{"compound": "WNbS2Se2", "space_group": "P-6m2, No. 187", "system": "Nb_W[0], 24-atom cell, chemical potentials of the pure elements", "method": "PBE", "remark": "doubtful: it includes the strain energy of another functional's geometry", "formation energy [eV]": -1.0}
{"compound": "HfPtSe2Te2", "system": "V_Pt[0] in a sheet, 36-atom cell, chemical potentials of the pure elements", "method": "r²SCAN+D3(BJ)-ATM", "remark": "doubtful: it includes the strain energy of another functional's geometry", "formation energy [eV]": 2.1}
{"compound": "Na3Li3Cl4I2", "space_group": "P2/m, No. 10", "system": "V_Cl[0] (site 1 of 2), 24-atom cell, chemical potentials of the pure elements", "method": "PBE", "remark": "doubtful: it includes the strain energy of another functional's geometry", "formation energy [eV]": 4.5}
{"compound": "SnGe2Sb6S3Te9", "space_group": "Cm", "system": "neutral Sn interstitial, 42-atom cell, from the pure elements", "method": "PET-OMAD-S (machine-learned potential)", "remark": "doubtful: it includes the strain energy of another functional's geometry", "formation energy [eV]": 0.4}